Task: estimate the optB88-vdW result for the neutral point defect La$_{\mathrm{i}}$ in monoclinic Ca$_2$LaAl$_9$ (#12) (36 atoms per supercell, pure elements as reference) (remark: doubtful: it includes the strain energy of another functional's geometry).
Answer: energy of formation 3.0 eV

Task: estimate the DFT-LDA result for the neutral point defect Te$_{\mathrm{i}}$ in monoclinic Ga$_8$TeSe$_5$S$_2$ (#6) (32 atoms per supercell, pure elements as reference) (remark: doubtful: it includes the strain energy of another functional's geometry).
Answer: energy of formation 1.5 eV

Task: estimate the PET-OMat-S (machine-learned potential) result for the neutral point defect V$_{\mathrm{In}}$ (next to 1 Bi and 5 Te) in tetragonal In$_4$BiTe$_3$ (#139) (32 atoms per supercell, pure elements as reference).
Answer: energy of formation 0.7 eV

Task: estimate the HSE06 hybrid DFT result for a neutral As-on-Te antisite in La2AsTe (P4/mmm) (32-atom cell, from the pure elements) (remark: doubtful: it includes the strain energy of another functional's geometry).
Answer: energy of formation -0.4 eV

Task: estimate the HSE06 hybrid DFT result for the neutral point defect Cs$_{\mathrm{Na}}$ in monoclinic Cs$_2$NaVO$_4$ (#11) (32 atoms per supercell, pure elements as reference) (remark: doubtful: it includes the strain energy of another functional's geometry).
Answer: energy of formation 1.1 eV

Task: estimate the r2SCAN+D3(BJ) result for the neutral point defect V$_{\mathrm{Hf}}$ in a sheet of Ag$_2$HfCl$_6$ (36 atoms per supercell, pure elements as reference) (remark: doubtful: it includes the strain energy of another functional's geometry).
Answer: energy of formation 10.7 eV

Task: estimate the GGA-PBEsol result for the neutral point defect Cu$_{\mathrm{i}}$ in rhombohedral CsAcSSe (#160) (28 atoms per supercell, pure elements as reference).
Answer: energy of formation 1.6 eV

Task: estimate the r2SCAN meta-GGA result for a neutral Ge vacancy (next to 3 S and 3 Te) in Sn2Ge2STe3 (R3m) (32-atom cell, from the pure elements).
Answer: energy of formation 0.1 eV

Task: estimate the DFT-LDA result for a neutral Ge interstitial in Ge5Si2C (Cmm2) (32-atom cell, from the pure elements) (remark: doubtful: it includes the strain energy of another functional's geometry).
Answer: energy of formation 1.4 eV

Q: What does PET-MAD-S 1.6 (machine-learned potential) give for the neutral point defect Ga$_{\mathrm{i}}$ in rhombohedral Ba$_2$Pt$_6$GaAs (#166) (30 atoms per supercell, pure elements as reference)?
A: The energy of formation is 0.5 eV.

Q: What does HSE06 hybrid DFT give for the neutral point defect V$_{\mathrm{Rh}}$ in tetragonal RhPtGa$_4$ (#123) (48 atoms per supercell, pure elements as reference) (remark: doubtful: it includes the strain energy of another functional's geometry)?
A: The energy of formation is 1.8 eV.

Q: What does HSE06 hybrid DFT give for a neutral Cu-on-Ti antisite in TiCu2Ge (P4/mmm) (32-atom cell, from the pure elements) (remark: doubtful: it includes the strain energy of another functional's geometry)?
A: The energy of formation is 1.7 eV.

Q: What does GGA-PBEsol give for the neutral point defect Nb$_{\mathrm{Ge}}$ in C40 NbGe$_2$ (supercell of 27 atoms, under germanium-rich conditions)?
A: The energy of formation is 2.9 eV.

Q: What does HSE06 hybrid DFT give for a neutral P vacancy (site 1 of 3) in Nb8As3P5 (Cmm2) (32-atom cell, from the pure elements) (remark: doubtful: it includes the strain energy of another functional's geometry)?
A: The energy of formation is 4.7 eV.

Q: What does r2SCAN meta-GGA give for the neutral point defect Sr$_{\mathrm{Ga}}$ in hexagonal SrPt$_3$Ga$_2$ (#191) (36 atoms per supercell, pure elements as reference)?
A: The energy of formation is 2.8 eV.

Q: What does GGA-PBEsol give for the neutral point defect C$_{\mathrm{i}}$ in cubic ScTaFe$_4$ (#216) (24 atoms per supercell, pure elements as reference)?
A: The energy of formation is 0.7 eV.

Q: What does SevenNet-l3i5 (machine-learned potential) give for the neutral point defect V$_{\mathrm{Ir}}$ (site 2 of 4) in monoclinic Y$_3$ZrIr$_8$ (#8) (36 atoms per supercell, pure elements as reference)?
A: The energy of formation is 2.2 eV.

Task: estimate the PET-OMat-S+D3(BJ) (machine-learned potential) result for the neutral point defect Zn$_{\mathrm{Si}}$ in tetragonal Zn$_2$SnSiN$_4$ (#82) (40 atoms per supercell, pure elements as reference).
Answer: energy of formation 6.1 eV

Q: What does mBEEF give for the neutral point defect V$_{\mathrm{Ti}}$ (6-fold site) in trigonal Ti$_6$AuAs$_2$ (#157) (27 atoms per supercell, pure elements as reference) (remark: doubtful: it includes the strain energy of another functional's geometry)?
A: The energy of formation is 1.9 eV.

Q: What does GGA-PBEsol give for the neutral point defect P$_{\mathrm{Ga}}$ in orthorhombic GaAl$_3$P$_2$As$_2$ (#38) (32 atoms per supercell, pure elements as reference)?
A: The energy of formation is 2.4 eV.

Task: estimate the GGA-PBEsol result for a neutral N vacancy (next to 1 Hf and 5 Zr) in HfZr4MoN6 (Pm) (24-atom cell, from the pure elements).
Answer: energy of formation 3.5 eV

Q: What does GGA-PBEsol give for the neutral point defect V$_{\mathrm{N}}$ (site 1 of 7) in monoclinic Zr$_4$Mo$_4$CN$_7$ (#6) (32 atoms per supercell, pure elements as reference)?
A: The energy of formation is 3.0 eV.

Q: What does GAM give for the neutral point defect V$_{\mathrm{P}}$ (site 2 of 3) in monoclinic GaAlPSb (#6) (24 atoms per supercell, pure elements as reference)?
A: The energy of formation is 3.1 eV.

Task: estimate the optB88-vdW result for a neutral V-on-W antisite (next to 5 V and 9 W) in V3W5 (P4/mmm) (32-atom cell, V-rich) (remark: doubtful: it includes the strain energy of another functional's geometry).
Answer: energy of formation -0.2 eV